Computed values

| Compound | Symmetry | Case | Theory | Remark | Result |
|---|---|---|---|---|---|
| monoclinic Ba4Sr2Gd2Co4O15 | Cc, No. 9 | O_i | r2SCAN+U | - | ΔV on adding one O atom 7.8 Å3; difference in total cell magnetic moment (with minus without one interstitial O atom) 0.00 μB; absolute value of the volume change upon addition of a single oxygen atom 7.78 Å3 |
| monoclinic Li2C2O4 | P2_1/c, No. 14 | - | r²SCAN | - | V/N 9.6 Å³ per atom |
| orthorhombic Mn5B6 | Cmmm, No. 65 | - | r²SCAN | - | net spin moment 1.03 μB/atom |
| tetragonal Zr2AgIn | P4/mmm, No. 123 | - | r²SCAN | - | shear modulus G 39 GPa; elastic modulus (E) 105 GPa |
| Tl2Cu2ZrTe4 | C222 | - | r2SCAN+rVV10 | - | calculated density 7.20 g/cc; decomposition energy (negative if stable) 44 meV/atom; cohesive energy of the solid 3.70 eV atom⁻¹ |
| Ta3AlC2 | P63/mmc | partner: Cu(111) | a learned potential, on a structure that it relaxed and DFT didn't | - | MLIP work of adhesion Wad with Cu(111) (MLIP-relaxed structure, no DFT relaxation) 4.09 J/m2 |
| LaHf27Zr26N54 | P-1 | - | r²SCAN | - | calculated density 10.42 g/cc; decomposition energy (negative if stable) 59 meV/atom; cohesive energy of the solid 7.30 eV atom⁻¹; DOS at the Fermi level 0.31 per eV per atom |
| Cs5Ga3Se7 | C2/m | - | r2SCAN+rVV10 | - | shear modulus G 7 GPa; elastic modulus (E) 18 GPa |
| tetragonal Rh2Be2Zn(001) surface | I4/mmm, No. 139 | - | the study of adsorption in HSE06 (starting from r2SCAN's structures) | - | HSE06 adsorption energy of H -0.40 eV; energy of adsorption of CO from the Heyd–Scuseria–Ernzerhof (HSE06) functional -1.11 eV; difference in adsorption energy (H minus CO) at the HSE06 level 0.71 eV |
| triclinic VTe7S8O32 | P1, No. 1 | - | r²SCAN | the magnetic order is undecided | net spin moment 0.02 μB/atom |
| SrAg2BiSb | P4/nmm | (112) surface | RPBE | relaxed again to a volume 8% larger than its try's | Ead of H using RPBE 0.31 eV; Ead of S using RPBE -0.40 eV; ΔE_H* − ΔE_S* (RPBE) 0.71 eV |
| D019 WIr3(0001) surface | - | - | r2SCAN+rVV10 | - | E_surf 3.22 J/m2 |